Computed values

hydroxylated wurtzite ZnO(0001), with 5.6 bridging OH per nm², reaction O-H* + Hf(NMe2)4 → O-Hf(NMe2)3* + HNMe2 (Hf(NMe2)4 = tetrakis(dimethylamido)hafnium), 1.08 nm² cell by r²SCAN+rVV10 (remark: crowded by its periodic images; the polar slab has an unscreened field) → H-N distance at the transition state (a bond that the reaction forms) 2.20 Å, Hf-O distance at the transition state (a bond that the reaction forms) 2.16 Å, O-H distance at the transition state (a bond that the reaction breaks) 0.97 Å, Hf-N distance at the transition state (a bond that the reaction breaks) 3.27 Å, lower bound on the transition state's imaginary frequency 110 cm-1, zero-point correction to the transition-state energy (relative to the separated reactants) 0.12 eV